[r²SCAN+rVV10] U2O3Cl4 in C2/m: enthalpy of formation = -2.7 eV per atom
[PBE] YCuSi (yttrium copper silicide) in P63/mmc: enthalpy of formation = -0.7 eV per atom
[r²SCAN] intermetallic Fe5Co4Ga in P63/mmc: enthalpy of formation = -0.1 eV per atom
[r²SCAN+rVV10] ScHBrCl in P63mc: enthalpy of formation = -1.7 eV per atom
[r²SCAN] BaFe2(PO4)2 in P-1: enthalpy of formation = -2.4 eV per atom
[PBE] LaNi4B4 (lanthanum nickel boride) in P42/n: enthalpy of formation = -0.4 eV per atom
[r²SCAN+U] K2Tl3Mo2I11 (potassium thallium molybdenum iodide) in C2/m: enthalpy of formation = -0.8 eV per atom
[r²SCAN+rVV10] NiMnO2(OH)2 in P-3m1: enthalpy of formation = -1.5 eV per atom
[PBE] Er2HfO4Br2 in Ccce: enthalpy of formation = -3.1 eV per atom
[r²SCAN+rVV10] Cs2HgF4 (cesium mercury fluoride) in I4/mmm: enthalpy of formation = -2.5 eV per atom
[r²SCAN] Ba3Cr2S6 (barium chromium sulfide) in R-3m: enthalpy of formation = -1.7 eV per atom
[r²SCAN] LiEuN (lithium europium nitride) in P42/mmc: enthalpy of formation = -0.8 eV per atom
[r²SCAN] TiCuAl in Amm2: enthalpy of formation = -0.3 eV per atom
[PBE] NaZnP (sodium zinc phosphide) in F-43m: enthalpy of formation = -0.3 eV per atom
[r²SCAN] Ra3BaSi2O4 in P21/m, no spin: enthalpy of formation = -2.3 eV per atom
[r²SCAN] intermetallic Mg5In in Cm: enthalpy of formation = 0.0 eV per atom